First-principles data

crystal; space group; system; functional; result
ordered Al₀.₅In₀.₅; Fdd2; -; GAM; theoretical band gap 0.00 eV
C₃₄H₂₂S₄; C2/m; at a pressure of 0.5 GPa; r2SCAN+D3(BJ); hole effective mass (harmonic mean over directions) 1.114 m_0
YNbSe₄; C2/c; +1.5% isotropic strain within the (100) plane; DFT-PBEsol; "electronic DOS in a window of about ±0.4 eV centered on the Fermi energy 0.156 states/eV per atom; strain energy Es 3.547 meV/atom; mean in-plane stress σ∥ (positive = tensile) 1.677 GPa"
PbCdSeTe; P2/m; -; DFT-PBEsol; ΔHf -0.38 eV/atom
V₉W₄; R3̄m; -; PET-OMat-S (machine-learned potential); min. optical phonon freq. at Γ (imag. as negative) 74.18 cm⁻¹
Ir₇Sn; Fm3̄m; -; PET-OMAD-S (machine-learned potential); bulk modulus B 296 GPa
Cr₅Al₂C₃; R3̄m; -; PBEsol+DMFT; "largest paramagnetic-state d-shell local moment at long times 0.689 Bohr magnetons; largest instantaneous d-shell magnetic moment 2.046 Bohr magnetons; quasiparticle mass enhancement factor m*/mb 1.593"
TiZr₃S₄Se₄; P3m1; -; TASK; theoretical min. direct gap 0.911 eV
PdCuBiSeS; Cmc2₁; -; DFT (r2SCAN); "density ρ 7.748 g/cm^3; ⟨dNN⟩ 2.416 Å; a 4.025 Å; lattice parameter b 16.33 Å; c 6.392 Å; average nearest-neighbor distance at the 4-coordinate Bi site 2.704 Å"
Cr2Mo5; C2/m; -; DFT (r2SCAN); "electronic DOS in a window of about ±0.2 eV centered on the Fermi energy 0.615 states/eV per atom; G_VRH 117.6 GPa; Hill-averaged Young's modulus 307.9 GPa; isotropic Poisson ratio (VRH) 0.308; polycrystalline longitudinal elastic wave velocity vl 6.668 km s⁻¹; transverse acoustic velocity vT in polycrystalline form 3.509 km s⁻¹"
Al₆Ge₅; R3̄c; -; vdW-DF-cx; theoretical band gap 0.41 eV
YScGe; I4/mmm; in the YNbGe lattice; DFT-PBEsol; electronic DOS in a window of about ±0.2 eV centered on the Fermi energy 1.362 states/eV per atom